Within vdW-DF2, a magnesium-on-zinc substitution (MgZn) in SrZnSn (P6<sub>3</sub>/mmc) (1 out of 8) is found to have an average DOS within approximately ±0.4 eV of the Fermi level of 0.227 states/eV per atom. Au<sub>4</sub>In<sub>3</sub>Sb (Pmm2) was studied in BLYP, where its average DOS within approximately ±0.4 eV of the Fermi level equals 0.413 states/eV per atom. Within r2SCAN meta-GGA, a selenium-on-arsenic substitution (SeAs) (site 2 of 3) in In<sub>6</sub>As<sub>5</sub>Sb (P-1) (1 out of 10) is found to have an average DOS within approximately ±0.4 eV of the Fermi level of 0.406 states/eV per atom. mitrofanovite Pt<sub>3</sub>Te<sub>4</sub> (R-3m) was studied in WC, where its average DOS within approximately ±0.4 eV of the Fermi level equals 0.345 states/eV per atom. Neutral interstitial boron (B<sub>i</sub>) in BaPdSb<sub>2</sub> (P2<sub>1</sub>/m) (32-atom simulation cell) was studied in GGA-PBEsol, where its average DOS within approximately ±0.4 eV of the Fermi level equals 0.396 states/eV per atom. Within HSE12, a neutral germanium-on-vanadium antisite defect (Ge<sub>V</sub>) (site 1 of 5) in V<sub>12</sub>RuGe<sub>3</sub> (Pmmm) (32-atom simulation cell) is found to have an average DOS within approximately ±0.4 eV of the Fermi level of 0.523 states/eV per atom. An antimony-on-tin substitution (SbSn) in NiAs-type SnCu (1 out of 16) was studied in r2SCAN meta-GGA, where its average DOS within approximately ±0.4 eV of the Fermi level equals 0.311 states/eV per atom. Within r2SCAN meta-GGA, Bi substituting for Ge (next to 2 Ge, 3 Si and 5 W) in W4MoGe5Si5 (P1) (1 in 10) is found to have an average DOS within approximately ±0.4 eV of the Fermi level of 0.171 states/eV per atom. A sulfur-on-nitrogen substitution (SN) (site 1 of 2) in In<sub>3</sub>N<sub>2</sub>As (P3m1) (1 out of 8) was studied in r2SCAN meta-GGA, where its average DOS within approximately ±0.4 eV of the Fermi level equals 0.136 states/eV per atom. Within GGA-PBEsol, a substitutional chromium impurity (CrW) (12-fold site) in beta-W (1 out of 32) is found to have an average DOS within approximately ±0.4 eV of the Fermi level of 0.467 states/eV per atom. MgMo<sub>2</sub>Si<sub>2</sub> (P4/mbm) was studied in DFT-LDA, where its average DOS within approximately ±0.4 eV of the Fermi level equals 0.259 states/eV per atom. Within GAM, Nb<sub>2</sub>PtSi<sub>2</sub> (C2/m) is found to have an average DOS within approximately ±0.4 eV of the Fermi level of 0.408 states/eV per atom. A hafnium-on-chromium substitution (HfCr) in C11b Cr<sub>2</sub>Al (I4/mmm) (1 out of 18) was studied in r2SCAN meta-GGA, where its average DOS within approximately ±0.4 eV of the Fermi level equals 0.722 states/eV per atom. A gold-on-magnesium substitution (AuMg) (14-fold site) in Mg<sub>3</sub>Ag<sub>4</sub>Al (I4/mmm) (Au doping level: 16.7%) was studied in r2SCAN meta-GGA, where its average DOS within approximately ±0.4 eV of the Fermi level equals 0.257 states/eV per atom. Within GGA-PBEsol, a neutral arsenic vacancy (VAs) in GaAlNAs (P222<sub>1</sub>) (32-atom simulation cell) is found to have an average DOS within approximately ±0.4 eV of the Fermi level of 0.139 states/eV per atom. Within GGA-PBEsol, Ni substituting for Mn in Mn2CoB2 (Cmmm) (8.33% Ni) is found to have an average DOS within approximately ±0.4 eV of the Fermi level of 0.753 states/eV per atom, an electron spin polarization in an energy window around E<sub>F</sub> of -4.39 %, a total magnetization of the cell of 27.63 Bohr magnetons and a largest atomic spin magnetic moment of 1.981 Bohr magnetons. Within r2SCAN meta-GGA, Ta<sub>2</sub>RuFe<sub>3</sub> (P6<sub>3</sub>/mmc) is found to have an average DOS within approximately ±0.4 eV of the Fermi level of 0.973 states/eV per atom, an electron spin polarization in an energy window around E<sub>F</sub> of 4.33 % and a largest atomic spin magnetic moment of 2.530 Bohr magnetons. Within HSE06 hybrid DFT, Ti6Ga2C (P4/mmm) is found to have an average DOS within approximately ±0.4 eV of the Fermi level of 0.666 states/eV per atom. Zr<sub>2</sub>IrP (P-1) was studied in optB88-vdW, where its average DOS within approximately ±0.4 eV of the Fermi level equals 0.700 states/eV per atom. Within HSE06 hybrid DFT, a neutral cobalt-on-tin antisite defect (CoSn) in La<sub>4</sub>CoSnBi (P2<sub>1</sub>/m) (28-atom simulation cell) is found to have an average DOS within approximately ±0.4 eV of the Fermi level of 0.502 states/eV per atom. Within DFT-LDA, Hf<sub>4</sub>S<sub>5</sub>Se<sub>2</sub>Te (Cm) (remark: doubtful: the average over energy may be far from the value at the Fermi level itself, and can even change the other way) is found to have an average DOS within approximately ±0.4 eV of the Fermi level of 0.150 states/eV per atom. An antimony-on-arsenic substitution (SbAs) in Pa<sub>3</sub>As<sub>4</sub> (I-43d) (1 out of 16) was studied in GGA-PBEsol, where its average DOS within approximately ±0.4 eV of the Fermi level equals 1.643 states/eV per atom. Ba<sub>6</sub>Os<sub>2</sub>N<sub>6</sub>O (R-3) was studied in HSE06 hybrid DFT, where its average DOS within approximately ±0.4 eV of the Fermi level equals 0.266 states/eV per atom and its electron spin polarization in an energy window around E<sub>F</sub> equals 79.74 %. A neutral Ta-on-Hf antisite (site 1 of 3) in Hf5TaRu6 (Immm) (24-atom cell) was studied in r2SCAN meta-GGA, where its average DOS within approximately ±0.4 eV of the Fermi level equals 0.570 states/eV per atom.